First-principles data

compound & symmetry & functional & remark & ionic Pockels tensor component r$_{41}$^ion [pm/V] & ionic Pockels tensor component r$_{52}$^ion [pm/V] & ionic Pockels tensor component r$_{63}$^ion [pm/V] & ionic Pockels tensor component r$_{51}$^ion [pm/V] & ionic Pockels tensor component r$_{13}$^ion [pm/V] & ionic Pockels tensor component r$_{11}$^ion [pm/V] \\
\hline
GaPSe$_2$S$_2$ & P1 & r²SCAN and r²SCAN+rVV10 & signs depend on the cell's orientation & -1.44 & -1.36 & -0.56 & 0.51 & 0.26 & -0.72 \\